Simulation summary

transition-state theory on rev-vdW-DF2//r²SCAN+rVV10 (no better than guessing on published processes) gives the initial uptake of tricarbonyl(trimethylenemethane)ruthenium after the inhibitor (dimethylamino)trimethylsilane (100 Pa; a layer with a one-molecule gap in each cell wherever it stays) on Si(100)-(2×1), with one H on each dimer atom versus amorphous SiO2 with 4.1 OH per nm² (precursor at 10 Pa) (remark: this method missed its lab check on sticking probabilities; first steps on ideal surfaces, not a film's selectivity; one patch of a glass that a learned potential made; the limits are for a further step that takes 1 s or no time; the reference surface relaxed to a lower form; the slab has a lower form; this approach missed its lab check on selectivity; uptake on H-terminated Si is rough; uptake on SiO2 is rough) a lower limit of the log10 uptake rate ratio (H-terminated Si/SiO2) at 250 °C of 1.9 and an upper limit of the log10 uptake rate ratio, H-terminated Si vs. SiO2, at 250 °C of 4.4.